DFT results

AM05 predicts that Mn_Co in tetragonal SrCo2C2 (I4/mmm) (1 out of 10) (remark: doubtful: it includes the strain energy of another functional's geometry) has a ΔE_sub of -0.37 eV.